DFT results

| crystal | symmetry | case | functional | remark | result |
|---|---|---|---|---|---|
| CaYPt2 | P4/mmm | - | HSE06 hybrid DFT | - | C13 52.86 GPa; C33 126.6 GPa; C44 33.43 GPa; Poisson's ratio νH in the Hill approximation 0.304; polycrystalline longitudinal elastic wave velocity vl 3.565 km s⁻¹; vt (polycrystal) 1.891 km s⁻¹ |
| InGaB2As4 | Amm2 | - | PET-MAD-S 1.6 (machine-learned potential) | without LO-TO splitting | top zone-centre optical mode 602 cm⁻¹ |
| RbLiTlSb | R3m | - | HSE06 hybrid DFT | - | calculated min. direct gap 1.258 eV |
| Al2BP3 | P3m1 | - | HSE06 hybrid DFT | - | calculated min. direct gap 2.123 eV |
| LaYTa2O8 | C2 | - | PBE0-1/3 | without LO-TO splitting | top zone-centre optical mode 836 cm⁻¹ |
| TlTeS | P1 | - | WC | - | effective mass of electrons 0.18 m0 |
| CdSe | I4/m | - | DFT (PBEsol) | without LO-TO splitting | top zone-centre optical mode 223 cm⁻¹ |
| CsLiSe | P-6m2 | - | PET-OMAD-S (machine-learned potential) | - | C44 11.62 GPa; Poisson's ratio νH in the Hill approximation 0.252; polycrystalline longitudinal elastic wave velocity vl 3.082 km s⁻¹; vt (polycrystal) 1.776 km s⁻¹; ΘD (elastic) 189.6 K |
| BaBi2O4 | C2/m | - | HSE06+D3(BJ) | - | cell volume per atom 18.2 Å³/atom |
| SrTe2 | C2/c | - | WC+SOC | doubtful: the gap is so narrow that the bands may be crossed or inverted | calculated band gap Eg 0.13 eV |
| WMo4 | R-3m | - | PET-OMat-S (machine-learned potential) | - | frequency of the lowest Γ-point optical mode (negative values denote imaginary frequencies) 167.9 cm⁻¹ |
| CuAgB2S4 | I-4 | +2.4% biaxial strain in the (100) plane, other dimensions held | PBEsol+U | - | elastic strain energy 12.00 meV per atom; mean in-plane stress σ∥ (positive = tensile) 5.280 GPa |